Computed values

According to DFT-r2SCAN, ScTi2Ru3 (P4/mmm) has a DOS(EF) of 0.31 per eV per atom. According to DFT-r2SCAN, NaRu2(P2O7)2 (P-1) has a DOS(EF) of 0.15 per eV per atom. At the DFT-r2SCAN level, Ti4VFe3 (P4/mmm) shows a DOS(EF) of 0.53 per eV per atom. According to DFT-r2SCAN, Cu2SmGe2 (I4/mmm) has a DOS(EF) of 0.24 per eV per atom.